{"formula": "hexagonal PdNiSn", "sg": "P6̄2m", "xc": "PBEsol+DMFT", "highest long-lived on-site d-electron moment in the paramagnetic (PM) phase [Bohr magnetons]": 0.065, "maximum equal-time d-shell moment [Bohr magnetons]": 0.945, "ratio of the quasiparticle effective mass to the band mass": 1.290}
{"formula": "monoclinic PtV₂S₆", "sg": "C2/m", "case": "at 6 gigapascals", "xc": "PBEsol+DMFT", "highest long-lived on-site d-electron moment in the paramagnetic (PM) phase [Bohr magnetons]": 0.054, "maximum equal-time d-shell moment [Bohr magnetons]": 1.749, "ratio of the quasiparticle effective mass to the band mass": 1.058}
{"formula": "orthorhombic MoCuO₄", "sg": "Cmmm", "xc": "PBEsol+DMFT", "highest long-lived on-site d-electron moment in the paramagnetic (PM) phase [Bohr magnetons]": 0.822, "maximum equal-time d-shell moment [Bohr magnetons]": 1.524}
{"formula": "Al4Ru2CoCu", "sg": "Amm2", "xc": "PBEsol+DMFT", "highest long-lived on-site d-electron moment in the paramagnetic (PM) phase [Bohr magnetons]": 0.213, "maximum equal-time d-shell moment [Bohr magnetons]": 1.352, "ratio of the quasiparticle effective mass to the band mass": 1.292}
{"formula": "rhombohedral NiCu₄Al₂", "sg": "R3̄m", "xc": "PBEsol+DMFT", "highest long-lived on-site d-electron moment in the paramagnetic (PM) phase [Bohr magnetons]": 0.049, "maximum equal-time d-shell moment [Bohr magnetons]": 0.945, "ratio of the quasiparticle effective mass to the band mass": 1.068}
{"formula": "Lu2IrCo", "sg": "P4/mmm", "case": "at 5 GPa", "xc": "PBEsol+DMFT", "highest long-lived on-site d-electron moment in the paramagnetic (PM) phase [Bohr magnetons]": 0.445, "maximum equal-time d-shell moment [Bohr magnetons]": 1.484, "ratio of the quasiparticle effective mass to the band mass": 1.746}
{"formula": "Ti2InAl", "sg": "P4/mmm", "case": "-1.6% biaxial strain in the (100) plane", "xc": "PBEsol+DMFT", "highest long-lived on-site d-electron moment in the paramagnetic (PM) phase [Bohr magnetons]": 0.299, "maximum equal-time d-shell moment [Bohr magnetons]": 1.666, "ratio of the quasiparticle effective mass to the band mass": 1.322}
{"formula": "tetragonal TaVSi₂As₂", "sg": "P4mm", "case": "ε_biax = +3.6% in the (110) plane, all other strains zero", "xc": "PBEsol+DMFT", "highest long-lived on-site d-electron moment in the paramagnetic (PM) phase [Bohr magnetons]": 0.155, "maximum equal-time d-shell moment [Bohr magnetons]": 1.833, "ratio of the quasiparticle effective mass to the band mass": 1.129}
{"formula": "Ca2MnI6", "sg": "P-31m", "case": "at 1 GPa", "xc": "PBEsol+DMFT", "highest long-lived on-site d-electron moment in the paramagnetic (PM) phase [Bohr magnetons]": 4.870, "maximum equal-time d-shell moment [Bohr magnetons]": 4.883}
{"formula": "orthorhombic Ag₄Co", "sg": "Ibam", "case": "+1.5% [100] uniaxial strain, lateral dimensions fixed", "xc": "PBEsol+DMFT", "highest long-lived on-site d-electron moment in the paramagnetic (PM) phase [Bohr magnetons]": 1.430, "maximum equal-time d-shell moment [Bohr magnetons]": 1.752, "ratio of the quasiparticle effective mass to the band mass": 5.340}
{"formula": "ZnV2O4", "sg": "I41/amd", "xc": "PBEsol+DMFT", "highest long-lived on-site d-electron moment in the paramagnetic (PM) phase [Bohr magnetons]": 1.894, "maximum equal-time d-shell moment [Bohr magnetons]": 2.132}
{"formula": "trigonal Ru₂Pt", "sg": "P3̄m1", "case": "at 20 gigapascals", "xc": "PBEsol+DMFT", "highest long-lived on-site d-electron moment in the paramagnetic (PM) phase [Bohr magnetons]": 0.989, "maximum equal-time d-shell moment [Bohr magnetons]": 1.806}
{"formula": "tetragonal Cr₃FeCo₄", "sg": "I4/mmm", "xc": "PBEsol+DMFT", "highest long-lived on-site d-electron moment in the paramagnetic (PM) phase [Bohr magnetons]": 0.826, "maximum equal-time d-shell moment [Bohr magnetons]": 2.041, "ratio of the quasiparticle effective mass to the band mass": 1.629}
{"formula": "tetragonal Ta₃Ru", "sg": "P4/mmm", "xc": "PBEsol+DMFT", "highest long-lived on-site d-electron moment in the paramagnetic (PM) phase [Bohr magnetons]": 0.056, "maximum equal-time d-shell moment [Bohr magnetons]": 1.506, "ratio of the quasiparticle effective mass to the band mass": 1.035}
{"formula": "tetragonal CrMoS₄Cl", "sg": "P4/nmm", "xc": "PBEsol+DMFT", "highest long-lived on-site d-electron moment in the paramagnetic (PM) phase [Bohr magnetons]": 3.300, "maximum equal-time d-shell moment [Bohr magnetons]": 3.513}
{"formula": "tetragonal LaCrCl₂F₄", "sg": "I4/mmm", "case": "biaxially strained by +2% in the (001) plane", "xc": "PBEsol+DMFT", "highest long-lived on-site d-electron moment in the paramagnetic (PM) phase [Bohr magnetons]": 2.960, "maximum equal-time d-shell moment [Bohr magnetons]": 3.064}
{"formula": "SnV2S5Te", "sg": "P3m1", "case": "+1.5% biaxial strain in the (0001) plane, other dimensions held", "xc": "PBEsol+DMFT", "highest long-lived on-site d-electron moment in the paramagnetic (PM) phase [Bohr magnetons]": 0.700, "maximum equal-time d-shell moment [Bohr magnetons]": 1.918, "ratio of the quasiparticle effective mass to the band mass": 1.614}
{"formula": "cubic Ti₆In₂O", "sg": "Fm3̄m", "xc": "PBEsol+DMFT", "highest long-lived on-site d-electron moment in the paramagnetic (PM) phase [Bohr magnetons]": 0.199, "maximum equal-time d-shell moment [Bohr magnetons]": 1.665}
{"formula": "tetragonal Ta₂VO₆", "sg": "P4₂/mnm", "case": "biaxially strained by +3% in the (001) plane", "xc": "PBEsol+DMFT", "remark": "not the ground state", "highest long-lived on-site d-electron moment in the paramagnetic (PM) phase [Bohr magnetons]": 2.888, "maximum equal-time d-shell moment [Bohr magnetons]": 2.987}
{"formula": "L10 MnGa", "sg": "P4/mmm", "xc": "PBEsol+DMFT", "remark": "not the ground state", "highest long-lived on-site d-electron moment in the paramagnetic (PM) phase [Bohr magnetons]": 2.411, "maximum equal-time d-shell moment [Bohr magnetons]": 2.874}
{"formula": "tetragonal TiAlCo₂", "sg": "P4/mmm", "xc": "PBEsol+DMFT", "highest long-lived on-site d-electron moment in the paramagnetic (PM) phase [Bohr magnetons]": 0.286, "maximum equal-time d-shell moment [Bohr magnetons]": 1.594, "ratio of the quasiparticle effective mass to the band mass": 1.566}
{"formula": "hexagonal Mn₃N", "sg": "P6₃22", "case": "biaxially strained by -0.8% in the (101̄0) plane", "xc": "PBEsol+DMFT", "highest long-lived on-site d-electron moment in the paramagnetic (PM) phase [Bohr magnetons]": 3.085, "maximum equal-time d-shell moment [Bohr magnetons]": 3.385}
{"formula": "tetragonal FeRh₃Al₂", "sg": "P4/mmm", "xc": "PBEsol+DMFT", "highest long-lived on-site d-electron moment in the paramagnetic (PM) phase [Bohr magnetons]": 2.932, "maximum equal-time d-shell moment [Bohr magnetons]": 3.064}
{"formula": "tetragonal FeCu₃", "sg": "I4/mmm", "case": "fixed FeIr₃ cell", "xc": "PBEsol+DMFT", "highest long-lived on-site d-electron moment in the paramagnetic (PM) phase [Bohr magnetons]": 2.694, "maximum equal-time d-shell moment [Bohr magnetons]": 2.809}
{"formula": "RuCoCuAl", "sg": "P4mm", "case": "+4.5% shear strain between [001] and [110]", "xc": "PBEsol+DMFT", "highest long-lived on-site d-electron moment in the paramagnetic (PM) phase [Bohr magnetons]": 0.499, "maximum equal-time d-shell moment [Bohr magnetons]": 1.497, "ratio of the quasiparticle effective mass to the band mass": 1.586}
{"formula": "tetragonal ordered Ta₀.₅Nb₀.₅Sn₂", "sg": "I422", "case": "biaxially strained by +1.5% in the (110) plane", "xc": "PBEsol+DMFT", "highest long-lived on-site d-electron moment in the paramagnetic (PM) phase [Bohr magnetons]": 0.164, "maximum equal-time d-shell moment [Bohr magnetons]": 1.733, "ratio of the quasiparticle effective mass to the band mass": 1.053}
{"formula": "monoclinic Fe₂CoMn₃", "sg": "P2/m", "case": "at 8 gigapascals", "xc": "PBEsol+DMFT", "highest long-lived on-site d-electron moment in the paramagnetic (PM) phase [Bohr magnetons]": 0.746, "maximum equal-time d-shell moment [Bohr magnetons]": 2.147, "ratio of the quasiparticle effective mass to the band mass": 1.753}
{"formula": "CrZrTaC3", "sg": "Imm2", "xc": "PBEsol+DMFT", "highest long-lived on-site d-electron moment in the paramagnetic (PM) phase [Bohr magnetons]": 2.031, "maximum equal-time d-shell moment [Bohr magnetons]": 2.619}
{"formula": "tetragonal Ti₂VSi₂", "sg": "P4/mbm", "xc": "PBEsol+DMFT", "highest long-lived on-site d-electron moment in the paramagnetic (PM) phase [Bohr magnetons]": 0.291, "maximum equal-time d-shell moment [Bohr magnetons]": 1.945, "ratio of the quasiparticle effective mass to the band mass": 1.264}
{"formula": "monoclinic Ru₄CoIr₇", "sg": "C2", "xc": "PBEsol+DMFT", "highest long-lived on-site d-electron moment in the paramagnetic (PM) phase [Bohr magnetons]": 0.357, "maximum equal-time d-shell moment [Bohr magnetons]": 1.567, "ratio of the quasiparticle effective mass to the band mass": 1.171}
{"formula": "TiN", "sg": "P63/mmc", "xc": "PBEsol+DMFT", "highest long-lived on-site d-electron moment in the paramagnetic (PM) phase [Bohr magnetons]": 0.093, "maximum equal-time d-shell moment [Bohr magnetons]": 1.401, "ratio of the quasiparticle effective mass to the band mass": 1.189}
{"formula": "hexagonal WV₂S₄Se₂", "sg": "P6̄m2", "case": "fixed WTa₂S₄Se₂ cell", "xc": "PBEsol+DMFT", "highest long-lived on-site d-electron moment in the paramagnetic (PM) phase [Bohr magnetons]": 0.593, "maximum equal-time d-shell moment [Bohr magnetons]": 1.843, "ratio of the quasiparticle effective mass to the band mass": 1.570}